First-principles data

Crystal; Space group; Case; Functional; Remark; Result; measured
Ca2MgSe3; #164; same cell size and shape as Ca2MgS3; HSE06; -; theoretical Eg^dir 3.897 eV; -
AlTe; #225; -; PET-OMAD-S (machine-learned potential); -; volume per atom 24.1 Å^3/atom; -
Hf2IrRh; #225; -; r2SCAN; -; ΔEf -0.94 eV atom⁻¹; -
Ti2PtAl3; #166; -; HSE06; -; volume per atom 15.5 Å^3/atom; -
Rb2Ag2HfS4; #21; -; PBEsol; -; ΔEf -1.05 eV atom⁻¹; -
PtNi5; P-6m2; -; r2SCAN; "doubtful: the run may have ended in a false, metastable or unconverged electronic or spin state; without LO-TO splitting"; highest Γ-point phonon frequency 266 1/cm; -
HfRu2P2; #139; -; LDA; -; ΔEf -0.85 eV atom⁻¹; -
Cd8S6SeTe; R3m; -1% uniaxial strain along [0001]; Stillinger-Weber (force field); -; volume per atom 26.1 Å^3/atom; -
Ca3Sb2S4Te2; #166; -; TPSS; -; theoretical Eg^dir 1.096 eV; -
BaSr2O3; #164; -; HSE06+BSE; -; BSE refractive index at 589 nm 2.043; -
TiN; P-6m2; -; HISS; -; theoretical electronic band gap 0.00 eV; TiN (phase not stated): band gap = 0 eV (metallic, no gap)
Sc4Co; #87; -; r2SCAN+rVV10; -; density of electronic states g(E) within roughly 0.2 eV on either side of the Fermi level 1.093 states/eV per atom; -
Ba2ZnCuP2; #187; -; r2SCAN; -; volume per atom 24.0 Å^3/atom; -
ZrV2C; #194; -; LDA; doubtful: it includes the strain energy of another functional's geometry; ΔEf -0.24 eV atom⁻¹; -
Pb3ZnSe2Te2; R3m; -; r2SCAN; doubtful: this method may have relaxed the cell to another structure than the given one; theoretical electronic band gap 0.81 eV; -
MgYZn2; Fm-3m; -; r2SCAN; -; ΔEf -0.37 eV atom⁻¹; -